Simulation summary

HSE06 ΔSCF on r2SCAN+rVV10 geometries gives a surface Zr atom (bonded to 6 O, and to O of the adsorbate; 1.3 Å below the adsorbate-free surface's top heavy atom) beside reacted dicobalt hexacarbonyl tert-butylacetylene (rearranged) on ZrO2(-111) (monoclinic, hydroxylated, bridging OH at 4.5 nm⁻²) (at a coverage of 0.75/nm²) (remark: its lab check passed, but had no case like this; other products may be lower; less sure for a transition metal in a compound) a Zr 3d5/2 binding energy shift relative to the substrate peak of 0.11 eV.